Calculated properties

* H–Si(110) (every top-layer Si singly H-terminated), reaction Si-H* + GeH4 → Si-GeH3* + H2, A = 1.25 nm² per cell: optB88-vdW//r2SCAN+rVV10 (remark: r2SCAN+rVV10 missed its lab check on barriers) activation energy E_a referenced to the adsorbed state 2.26 eV, apparent activation energy relative to the separated reactants 2.04 eV